Computed values

CrW2Ta2Ti [C2/m, monoclinic], +1.2% strain applied along the [100] axis by SevenNet-l3i5 (machine-learned potential) => ΔE vs. the undeformed cell 0.994 meV per atom, longitudinal stress in uniaxial tension (+) or compression (−) 1.642 GPa
cubic ZrBaO3 [Pm-3m, cubic], biaxially strained by -1% in the (111) plane by PBEsol => ΔE vs. the undeformed cell 2.843 meV per atom, average in-plane stress (tensile positive) -3.141 GPa
In2AsSb [P3m1, trigonal], +3% strain applied along the [0001] axis by PBE => ΔE vs. the undeformed cell 6.409 meV per atom, longitudinal stress in uniaxial tension (+) or compression (−) 2.257 GPa
CuCo [Pmm2, orthorhombic], biaxially strained by -0.75% in the (001) plane by MEAM (force field) => ΔE vs. the undeformed cell 0.974 meV per atom, average in-plane stress (tensile positive) -1.885 GPa
willemite-II Si3N4, +1.5% strain applied along the [111] axis by PBEsol => ΔE vs. the undeformed cell 3.135 meV per atom, longitudinal stress in uniaxial tension (+) or compression (−) 7.179 GPa
ZnMgAsCl, nanosheet, biaxially strained in plane by +0.5% by PET-OMAD-S+D3(BJ) (machine-learned potential) => ΔE vs. the undeformed cell 0.477 meV per atom, average in-plane stress σ_2D (+ tensile, − compressive) 0.457 N/m
GeP, nanosheet, biaxially strained in plane by -0.5% by PET-OMAD-S (machine-learned potential) => ΔE vs. the undeformed cell 0.440 meV per atom, average in-plane stress σ_2D (+ tensile, − compressive) -0.454 N/m
In7Te10 [R32], +1.2% biaxial strain in the (11-20) plane by PBEsol => ΔE vs. the undeformed cell 1.162 meV per atom, average in-plane stress (tensile positive) 0.424 GPa
NaCl-type LaSb, biaxially strained by -1% in the (001) plane by PBE => ΔE vs. the undeformed cell 3.185 meV per atom, average in-plane stress (tensile positive) -1.467 GPa
TiZrS2Se2, nanosheet, ε_xx = +2%, other strain components zero, x ∥ shortest lattice vector by PBE => ΔE vs. the undeformed cell 2.790 meV per atom, uniaxial stress (tension positive) 1.272 N/m
SnTiBa2O6 [P4/mmm, tetragonal], (001) biaxial strain, ε_∥ = +1%, ε_⊥ = 0 by PBE => ΔE vs. the undeformed cell 2.614 meV per atom, average in-plane stress (tensile positive) 3.262 GPa
MoSe2, nanosheet, uniaxial strain of +2% in the sheet plane, transverse to the shortest primitive vector, no Poisson relaxation by Stillinger-Weber (force field) => ΔE vs. the undeformed cell 4.213 meV per atom, uniaxial stress (tension positive) 2.104 N/m